Q: What does r²SCAN give for Sr3CdS4 [P-43m]?
A: The shear modulus G is 6 GPa and the Young modulus is 16 GPa.

Task: estimate the r²SCAN+rVV10 result for the (001) surface of HfTi4N4 [I4/m].
Answer: E_surf 1.87 J/m^2

Task: estimate the r²SCAN result for the (13-1) facet of monoclinic Ba1 Bi1 N1 O5 [Cm, No. 8].
Answer: E_surf 0.40 J/m^2

Task: estimate the LDA result for hexagonal Ge1 Mg1 Y1 [P-62m, No. 189].
Answer: calculated density 4.95 g/cm³, energy relative to competing phases 74 meV per atom and DOS at the Fermi level 1.00 per eV per atom